DFT results

α-Al2O3 [R-3c], interstitial W, charge +2, spin 1, about S6 symmetry, nucleus: Al with 6 O at 1.82 to 2.00 Å, 3.71 Å from the atom with the most spin, mean of 6 alike; DD-PBE0 on HSE06 geometries (remark: the isotropic part lacks core polarization); isotropic ²⁷Al hyperfine coupling a: 4.13 MHz; axial ²⁷Al hyperfine coupling b (A∥ = a + 2b): 0.59 MHz
wurtzite AlN [P63mc], Be on Al's site next to Mg on Al's site, charge -1, spin 1/2, about Cs symmetry, nucleus: Al with 4 N at 1.87 to 1.92 Å, 2.79 Å from the atom with the most spin; PBEsol on HSE06 geometries (remark: the isotropic part lacks core polarization); isotropic ²⁷Al hyperfine coupling a: 0.82 MHz; axial ²⁷Al hyperfine coupling b (A∥ = a + 2b): 0.41 MHz